Within DFT-HSE06, a vacancy of Hf next to a vacancy of O in HfO2 (Pca21) (charge -1, spin 1/2, on the O site with 3 Hf at a mean 2.10 Å, about C1 symmetry, nucleus: O with 3 Hf at 2.09 to 2.10 Å, 2.71 Å from the atom with the most spin) (remark: this charge is never the stable one; the electron may be partly the host's own) is found to have a net p-electron spin within the atom's projector augmented-wave sphere of 0.017 electrons.

Gallium at the silicon position (GaSi) in α-quartz silica (charge +1, spin 1, about C1 symmetry, nucleus: O with 1 Si at 1.69 Å and 1 Ga at 1.93 Å, with the most spin, mean of 2 alike) was studied in DFT-HSE06 (remark: HSE06, which gave the structure, may spread the hole too far), where its net p-electron spin within the atom's projector augmented-wave sphere equals 0.642 electrons.